Simulation summary

We ran r²SCAN on a CaPoO$_3$(010) slab (Pnma) and found that its surface energy γ is 0.8 J/m2.
We ran r²SCAN on the (10-1) surface of CaBi2O4 (C2/c) and found that its surface energy γ is 0.3 J/m2.
We ran r²SCAN on a wurtzite-derived orthorhombic ZnSnN$_2$(320) slab (Pna2$_1$) (remark: may be polar) and found that its surface energy γ is 1.7 J/m2.
We ran r²SCAN+rVV10 on the (001) surface of CdS2 (P21/c) and found that its surface energy γ is 0.6 J/m2.
When a Sr$_4$Be$_2$Sb$_2$S$_3$(01$\bar{1}$3) slab (P$\bar{3}$m1) is calculated with r²SCAN+rVV10, the surface energy γ is 0.5 J/m2.
We ran r²SCAN on a Eu$_2$Pd$_6$Si(10$\bar{1}$7) slab (R$\bar{3}$m) and found that its surface energy γ is 1.4 J/m2.
When a Ti$_3$SnC$_2$ MAX phase(20$\bar{2}$1) slab (P6$_3$/mmc) is calculated with r²SCAN, the surface energy γ is 1.9 J/m2.
When a CsNi$_2$Si$_2$(001) slab (I4/mmm) (nonmagnetic calculation) is calculated with r²SCAN, the surface energy γ is 0.3 J/m2.